Computed values

SiBr₃Cl* → SiBr₂Cl* + Br* on the Si-terminated (101̄1) surface of hexagonal MoSi₂ / RPBE//rev-vdW-DF2 (remark: the surface itself rearranges) / transition-state energy relative to the gas-phase reactant: 1.16 eV
surface reaction RhCl₃(ads) → RhCl₂(ads) + Cl(ads) on Al/Rh-terminated RhAl(110) initially covered with CH₃ at 7.9 per nm², 1.01 nm² surface supercell / r2SCAN+rVV10//rev-vdW-DF2 (remark: the same calculation in rev-vdW-DF2 missed its lab check on clean surfaces' barriers; any barrier to entering the layer is left out) / transition-state energy relative to the gas-phase reactant: -1.96 eV
the reaction Rh(C2H4)2(Cp)* → Rh(C2H4)2* + (Cp)* on Rh(211) precovered with 7.3 CO per nm², 1.78 nm² cell / optB88-vdW//rev-vdW-DF2 (remark: the same calculation in rev-vdW-DF2 missed its lab check on clean surfaces' barriers; only an estimate, as no saddle converged; the top lies below the separated reactants or products) / transition-state energy relative to the gas-phase reactant: -1.50 eV
the reaction Co(Me-amd)2* → Co(Me-amd)* + Me-amd* on Co/Si-terminated CoSi(100) precovered with 14.1 Si per nm², 1.56 nm² cell, Me-amd: N,N'-dimethylacetamidinate / r2SCAN+rVV10//rev-vdW-DF2 (remark: the same calculation in rev-vdW-DF2 missed its lab check on clean surfaces' barriers; the barrier may be far too high, as the path may not begin at the reactant's lowest pose; the surface itself rearranges; the energy of spin polarization is rev-vdW-DF2's; the saddle is mainly another motion than the bond's breaking; the slab's lower magnetic state isn't used; may be bound too weakly, as this method favours another spin; DFT didn't follow the whole path) / transition-state energy relative to the gas-phase reactant: -2.61 eV
splitting of surface-bound CH₃OH into surface-bound CH₃O and one H adatom on Ru(101̄5) with C6H5C2H5 preadsorbed at an areal density of 1.8 nm⁻², 1.69 nm² cell, PhEt: ethylbenzene / RPBE//rev-vdW-DF2 (remark: any barrier to entering the layer is left out) / transition-state energy relative to the gas-phase reactant: 0.37 eV
the reaction WOCl4* → WCl4* + O* on Si-terminated tetragonal WSi2(112) precovered with 7.2 H per nm², 1.24 nm² cell / rev-vdW-DF2 (remark: this method missed its lab check on clean surfaces' barriers; the layer rearranges into a higher form than its reference, and a lower one may exist; any barrier to entering the layer is left out; DFT didn't follow the whole path) / transition-state energy relative to the gas-phase reactant: -0.13 eV
reaction Ir(cod)(Cp)* → Ir(cyclo[CCHCHCHCH])(cod)* + H* on Ir(211) precovered with 7.7 O per nm², 1.82 nm² cell, cod: 1,5-cyclooctadiene / r2SCAN+rVV10//rev-vdW-DF2 (remark: the same calculation in rev-vdW-DF2 missed its lab check on clean surfaces' barriers; the barrier may be too low, as DFT didn't follow the whole path; any barrier to entering the layer is left out) / transition-state energy relative to the gas-phase reactant: -1.85 eV
reaction TiCpCl3* → TiCl3* + (Cp)* on Al-terminated γ-TiAl(110) precovered with 7.3 Cl per nm², 1.37 nm² surface supercell / optB88-vdW//rev-vdW-DF2 (remark: the same calculation in rev-vdW-DF2 missed its lab check on clean surfaces' barriers; the surface itself rearranges; the program warned about an electronic state; counts from the reactant's rearranged layer; the search may have missed a lower arrangement of the layer; may include a further rebuilding of the surface; the layer is metastable; a lower path may have been missed; only an estimate, as no saddle converged) / transition-state energy relative to the gas-phase reactant: 1.30 eV